[DFT (PBEsol)] RbKH₂S₂O₆ (P1), -1.5% [001] uniaxial strain (remark: doubtful): harmonic mean of the directional hole effective masses = 4.438 mₑ
[r2SCAN+D3(BJ)] C₄₆H₄₄N₆Se₂ (P1̄) (remark: doubtful): harmonic mean of the directional hole effective masses = 0.905 mₑ
[r2SCAN meta-GGA] Gd2S3-type Y₂O₃, ε_biax = -0.8% in the (001) plane (remark: doubtful): harmonic mean of the directional hole effective masses = 1.398 mₑ
[rSCAN] SnZrO₃ (P4mm): harmonic mean of the directional hole effective masses = 0.541 mₑ
[r2SCAN+rVV10] C10H7F2N3O (P-1), at 1.5 GPa (remark: doubtful): harmonic mean of the directional hole effective masses = 1.892 mₑ
[DFT (PBEsol)] YPO₄ (P6₂22) (remark: doubtful): harmonic mean of the directional hole effective masses = 3.088 mₑ
[r2SCAN meta-GGA] Pb₃Be₃S₂Se₄ (Cm), +0.75% [010] uniaxial strain: harmonic mean of the directional hole effective masses = 0.620 mₑ, median optical excitation energy = 4.829 eV, total energy per atom referenced to zero strain = 0.266 meV/atom, axial stress under uniaxial loading (tensile positive) = 0.484 GPa
[rVV10] C₂₆H₁₀F₄S₄ (P2₁/c), under an applied pressure of 1 GPa (remark: doubtful): harmonic mean of the directional hole effective masses = 4.167 mₑ
[r2SCAN+D3(BJ)] COS (R3m), ε_biax = +1% in the (101̄0) plane (remark: doubtful): harmonic mean of the directional hole effective masses = 3.602 mₑ
[r2SCAN meta-GGA] K3SiH7 (P4/mbm): harmonic mean of the directional hole effective masses = 1.591 mₑ
[DFT (PBEsol)] La₂ScLuO₆ (Pm), same cell size and shape as La₂YLuO₆ (remark: doubtful): harmonic mean of the directional hole effective masses = 3.156 mₑ
[HSE06 hybrid DFT] MgMnCl₆ (P312): harmonic mean of the directional hole effective masses = 1.083 mₑ, maximum local spin moment = 3.239 μ_B